r²SCAN gives an O atom (bonded to 2 In, 1 Ga and 1 Zn; 3.20 Å from the defect) at interstitial H (charge -1; as a hydroxyl; nearest metals Zn at 2.3 Å, Zn at 2.5 Å, Zn at 2.7 Å, In at 2.7 Å and In at 2.8 Å) in In-Ga-Zn oxide (amorphous, 4:2:3 metal atomic ratio) (remark: such values missed their lab check; a learned potential made the glass; it may ionize in a larger cell; metals trap two of the electrons, and in HSE06 such forms are almost never as stable as charge +1) a quadrupole coupling C_Q of ¹⁷O of 2.72 MHz and a field-gradient asymmetry η of 0.74.
LAK on r2SCAN geometries predicts that an O atom (bonded to 1 Ga and 3 Zn at 1.84 to 2.20 Å) in amorphous Ga-Zn oxide (Ga:Zn = 1:2) (defect-free, quenched sample 1) (remark: such values missed their lab check; a learned potential made the glass; the sign means little, as η is near 1) has a quadrupole coupling C_Q of ¹⁷O of 3.22 MHz.
LAK on r2SCAN geometries predicts that an O atom (bonded to 2 In and 1 Ga; 2.30 Å from the defect) at an O vacancy holding one H (charge +1; as H on metal; the missing O was bonded to 2 In and 1 Ga; nearest metals Ga at 1.9 Å, In at 2.0 Å, In at 2.1 Å, Ga at 3.4 Å and In at 3.6 Å) in indium gallium oxide (amorphous, 2 In per 1 Ga) (remark: such values missed their lab check; a learned potential made the glass) has a quadrupole coupling C_Q of ¹⁷O of 3.29 MHz.
LAK on r2SCAN geometries gives an O atom (bonded to 1 In and 3 Zn; 3.83 Å from the defect) at interstitial H (charge +1; as a hydroxyl; nearest metals Zn at 2.3 Å, Ga at 2.5 Å, Zn at 2.5 Å, In at 2.6 Å and Zn at 2.9 Å) in amorphous In-Ga-Zn oxide (In:Ga:Zn = 1:1:4) (remark: such values missed their lab check; a learned potential made the glass; includes a lasting rearrangement of the glass) a quadrupole coupling C_Q of ¹⁷O of 1.73 MHz.
r2SCAN with semicore states predicts that an O atom (bonded to 1 In and 2 Zn at 1.87 to 2.05 Å) in In-Ga-Zn oxide (amorphous, 2:1:1 metal atomic ratio) (defect-free, melt-quenched sample 6) (remark: such values missed their lab check; a learned potential made the glass) has a quadrupole coupling C_Q of ¹⁷O of 4.88 MHz.
r2SCAN with semicore states predicts that an O atom (bonded to 2 Ga and 2 Zn at 1.92 to 2.03 Å) in amorphous In-Ga-Zn oxide (In:Ga:Zn = 1:3:6) (defect-free, quenched sample 3) (remark: such values missed their lab check; a learned potential made the glass) has a quadrupole coupling C_Q of ¹⁷O of -1.96 MHz.
HSE06 on r2SCAN geometries gives an O atom (bonded to 2 In, 1 Ga and 1 Zn at 1.88 to 2.31 Å) in In-Ga-Zn oxide (amorphous, 3:1:2 metal atomic ratio) (defect-free, melt-quenched sample 3) (remark: such values missed their lab check; a learned potential made the glass) a quadrupole coupling C_Q of ¹⁷O of 3.24 MHz.
r²SCAN gives an O atom (bonded to 1 In, 1 Ga and 1 Zn; 2.76 Å from the defect) at an O vacancy holding one H (charge -1; as H on metal; the missing O was bonded to 1 Ga and 2 Zn; nearest metals Ga at 1.7 Å, Zn at 1.9 Å, Zn at 2.1 Å, Ga at 3.2 Å and Ga at 3.6 Å) in amorphous InGaZnO4 (remark: such values missed their lab check; a learned potential made the glass; it may ionize in a larger cell; metals trap two of the electrons, and in HSE06 such forms are almost never as stable as charge +1) a quadrupole coupling C_Q of ¹⁷O of 5.16 MHz and a field-gradient asymmetry η of 0.26.
HSE06 on r2SCAN geometries gives an O atom (bonded to 1 Ga and 2 Zn at 1.83 to 1.93 Å) in In-Ga-Zn oxide (amorphous, 5:1:3 metal atomic ratio) (defect-free, melt-quenched sample 3) (remark: such values missed their lab check; a learned potential made the glass) a quadrupole coupling C_Q of ¹⁷O of 4.53 MHz.
HSE06 on r2SCAN geometries gives an O atom (bonded to 1 In, 1 Ga and 2 Zn; 3.06 Å from the defect) at interstitial H (charge +1; as a hydroxyl; nearest metals Zn at 2.4 Å, In at 2.5 Å, In at 2.8 Å, Ga at 2.9 Å and Zn at 2.9 Å) in In-Ga-Zn oxide (amorphous, 1:3:2 metal atomic ratio) (remark: such values missed their lab check; a learned potential made the glass) a quadrupole coupling C_Q of ¹⁷O of 1.36 MHz.
r²SCAN predicts that an O atom (bonded to 1 In, 1 Ga and 1 Zn; to 1 In, 1 Ga and 2 Zn without the defect; 2.06 Å from the defect) at interstitial H (charge +1; as a hydroxyl; nearest metals In at 2.5 Å, Zn at 2.5 Å, Zn at 2.5 Å, Ga at 2.9 Å and In at 3.2 Å) in amorphous In-Ga-Zn oxide (In:Ga:Zn = 1:1:2) (remark: such values missed their lab check; a learned potential made the glass; the sign means little, as η is near 1) has a quadrupole coupling C_Q of ¹⁷O of 4.28 MHz and a field-gradient asymmetry η of 0.90.
r²SCAN predicts that an O atom (bonded to 2 In and 2 Zn; 3.32 Å from the defect) at interstitial H (charge -1; as a hydroxyl; nearest metals In at 2.5 Å, In at 2.6 Å, Zn at 2.6 Å, Zn at 2.7 Å and In at 2.9 Å) in amorphous In-Ga-Zn oxide (In:Ga:Zn = 5:1:6) (remark: such values missed their lab check; a learned potential made the glass; it may ionize in a larger cell; metals trap two of the electrons, and in HSE06 such forms are almost never as stable as charge +1; includes a lasting rearrangement of the glass; the sign means little, as η is near 1) has a quadrupole coupling C_Q of ¹⁷O of 2.66 MHz and a field-gradient asymmetry η of 0.93.
HSE06 on r2SCAN geometries predicts that an O atom (bonded to 4 In at 2.09 to 2.46 Å) in indium gallium oxide (amorphous, 3 In per 1 Ga) (defect-free, melt-quenched sample 2) (remark: such values missed their lab check; a learned potential made the glass) has a quadrupole coupling C_Q of ¹⁷O of 1.32 MHz.
HSE06 on r2SCAN geometries gives an O atom (bonded to 3 Ga and 1 Zn; to 2 Ga and 1 Zn without the defect; 3.12 Å from the defect) at interstitial H (charge -1; as a hydroxyl; nearest metals Ga at 2.3 Å, Ga at 2.8 Å, In at 2.9 Å, Zn at 2.9 Å and In at 3.3 Å) in In-Ga-Zn oxide (amorphous, 2:2:1 metal atomic ratio) (remark: such values missed their lab check; a learned potential made the glass; metals trap two of the electrons, and in HSE06 such forms are almost never as stable as charge +1; includes a lasting rearrangement of the glass) a quadrupole coupling C_Q of ¹⁷O of 3.89 MHz.
r²SCAN gives an O atom (bonded to 2 Ga; to 3 Ga without the defect; 1.61 Å from the defect) at interstitial H (charge -1; as a hydroxyl; nearest metals Ga at 2.4 Å, Ga at 2.4 Å, In at 2.5 Å, In at 2.6 Å and Ga at 3.0 Å) in indium gallium oxide (amorphous, 1 In per 5 Ga) (remark: such values missed their lab check; a learned potential made the glass; metals trap two of the electrons, and in HSE06 such forms are almost never as stable as charge +1) a quadrupole coupling C_Q of ¹⁷O of -4.48 MHz and a field-gradient asymmetry η of 0.76.
HSE06 on r2SCAN geometries predicts that an O atom (bonded to 4 Zn; 3.28 Å from the defect) at an O vacancy (charge +2; the missing O was bonded to 4 Zn; nearest metals Zn at 2.4 Å, Zn at 2.5 Å, Zn at 2.6 Å, Zn at 2.6 Å and Zn at 3.3 Å) in indium zinc oxide (amorphous, 1 In per 3 Zn) (remark: such values missed their lab check; a learned potential made the glass; includes a lasting rearrangement of the glass) has a quadrupole coupling C_Q of ¹⁷O of 2.33 MHz.
HSE06 on r2SCAN geometries predicts that an O atom (bonded to 3 In at 2.08 to 2.18 Å) in amorphous In-Ga-Zn oxide (In:Ga:Zn = 2:3:1) (defect-free, quenched sample 1) (remark: such values missed their lab check; a learned potential made the glass) has a quadrupole coupling C_Q of ¹⁷O of -4.64 MHz.
LAK on r2SCAN geometries gives an O atom (bonded to 2 In and 1 Ga; 3.39 Å from the defect) at an O vacancy holding one H (charge +1; as H on metal; the missing O was bonded to 2 In and 2 Ga; nearest metals Ga at 1.8 Å, Ga at 2.0 Å, In at 2.3 Å, In at 2.4 Å and Ga at 3.4 Å) in amorphous In-Ga-Zn oxide (In:Ga:Zn = 4:1:1) (remark: such values missed their lab check; a learned potential made the glass) a quadrupole coupling C_Q of ¹⁷O of 3.71 MHz.
HSE06 on r2SCAN geometries predicts that an O atom (bonded to 1 In and 3 Zn; 3.50 Å from the defect) at an O vacancy holding one H (charge -1; as H on metal; the missing O was bonded to 3 In; nearest metals In at 2.1 Å, In at 2.1 Å, In at 2.3 Å, In at 3.5 Å and Zn at 3.5 Å) in indium zinc oxide (amorphous, 1 In per 5 Zn) (remark: such values missed their lab check; a learned potential made the glass; it may ionize in a larger cell; metals trap two of the electrons, and in HSE06 such forms are almost never as stable as charge +1) has a quadrupole coupling C_Q of ¹⁷O of 2.84 MHz.
HSE06 on r2SCAN geometries gives an O atom (bonded to 2 In and 1 Zn; to 2 In and 2 Zn without the defect; 3.86 Å from the defect) at interstitial H (charge -1; as a hydroxyl; nearest metals Zn at 2.5 Å, Zn at 2.6 Å, Zn at 2.7 Å, In at 2.8 Å and Zn at 3.0 Å) in indium zinc oxide (amorphous, 1 In per 1 Zn) (remark: such values missed their lab check; a learned potential made the glass; it may ionize in a larger cell; metals trap two of the electrons, and in HSE06 such forms are almost never as stable as charge +1; includes a lasting rearrangement of the glass) a quadrupole coupling C_Q of ¹⁷O of 4.11 MHz.
LAK on r2SCAN geometries predicts that an O atom (bonded to 1 In and 2 Ga at 1.90 to 2.06 Å) in In-Ga-Zn oxide (amorphous, 1:2:1 metal atomic ratio) (defect-free, melt-quenched sample 2) (remark: such values missed their lab check; a learned potential made the glass) has a quadrupole coupling C_Q of ¹⁷O of 4.38 MHz.
LAK on r2SCAN geometries gives an O atom (bonded to 2 Ga at 1.77 to 1.78 Å) in amorphous Ga-Zn oxide (Ga:Zn = 5:1) (defect-free, quenched sample 1) (remark: such values missed their lab check; a learned potential made the glass) a quadrupole coupling C_Q of ¹⁷O of -4.45 MHz.
LAK on r2SCAN geometries predicts that an O atom (neighbours Ga at 1.85 Å (which has 4 O), Ga at 1.87 Å (3 O), Zn at 1.95 Å (4 O); 1.81 Å from the defect) at an O vacancy holding one H (charge -1; as H on metal; the missing O was bonded to 2 Ga and 1 Zn; nearest metals Ga at 1.9 Å, Zn at 1.9 Å, Ga at 2.4 Å, Zn at 3.2 Å and Ga at 3.3 Å) in gallium zinc oxide (amorphous, 1 Ga per 1 Zn) (remark: such values missed their lab check; a learned potential made the glass; metals trap two of the electrons, and in HSE06 such forms are almost never as stable as charge +1) has a quadrupole coupling C_Q of ¹⁷O of 4.90 MHz and a field-gradient asymmetry η of 0.35.
LAK on r2SCAN geometries gives an O atom (bonded to 3 In; 2.94 Å from the defect) at an O vacancy holding one H (charge +1; as H on metal; the missing O was bonded to 1 In and 3 Zn; nearest metals Zn at 2.0 Å, Zn at 2.1 Å, Zn at 2.4 Å, In at 2.5 Å and In at 3.0 Å) in In-Ga-Zn oxide (amorphous, 3:1:1 metal atomic ratio) (remark: such values missed their lab check; a learned potential made the glass) a quadrupole coupling C_Q of ¹⁷O of 4.51 MHz.
r²SCAN predicts that an O atom (bonded to 3 Ga at 1.84 to 2.03 Å) (the higher in coupling of 2 such) in Ga2O3 in the amorphous phase (defect-free, melt-quenched sample 1) (remark: such values missed their lab check; a learned potential made the glass) has a quadrupole coupling C_Q of ¹⁷O of 6.55 MHz and a field-gradient asymmetry η of 0.30.
LAK on r2SCAN geometries gives an O atom (bonded to 2 Ga and 1 Zn; 3.73 Å from the defect) at an O vacancy (charge 0; the missing O was bonded to 1 In and 1 Ga; nearest metals Ga at 1.6 Å, In at 1.7 Å, Ga at 2.8 Å, Zn at 3.0 Å and Ga at 3.7 Å) in amorphous In-Ga-Zn oxide (In:Ga:Zn = 1:4:1) (remark: such values missed their lab check; a learned potential made the glass) a quadrupole coupling C_Q of ¹⁷O of 4.37 MHz.
HSE06 on r2SCAN geometries gives an O atom (bonded to 3 In; 2.96 Å from the defect) at an O vacancy holding two H (charge 0; as two H on metals; the missing O was bonded to 2 In, 1 Ga and 1 Zn; nearest metals Zn at 1.9 Å, In at 2.2 Å, Ga at 2.3 Å, In at 2.6 Å and Zn at 3.1 Å) in In-Ga-Zn oxide (amorphous, 2:1:2 metal atomic ratio) (remark: such values missed their lab check; a learned potential made the glass; includes a lasting rearrangement of the glass) a quadrupole coupling C_Q of ¹⁷O of 6.01 MHz.
LAK on r2SCAN geometries predicts that an O atom (bonded to 4 In; 3.31 Å from the defect) at an O vacancy (charge 0; the missing O was bonded to 4 In; nearest metals In at 1.8 Å, In at 2.0 Å, In at 2.6 Å, In at 3.0 Å and In at 3.7 Å) in amorphous In2O3 (remark: such values missed their lab check; a learned potential made the glass; it may ionize in a larger cell) has a quadrupole coupling C_Q of ¹⁷O of -2.84 MHz.